Simulation summary

tetragonal Fe1 Nb1 O6 V1 in P42nm, element: Li by r²SCAN+U -> mean binding energy of Li in the voids 2.31 eV per atom, mean voltage on filling with Li 2.31 V, swelling on filling with Li 12.4 %, Li atoms taken up per formula unit 2, energy above rivals once filled with Li 66 meV per atom
orthorhombic lithium nickel vanadate in Imma, element: Li by r²SCAN+U -> mean binding energy of Li in the voids 1.61 eV per atom, mean voltage on filling with Li 1.61 V, swelling on filling with Li -2.4 %, energy above rivals once filled with Li 118 meV per atom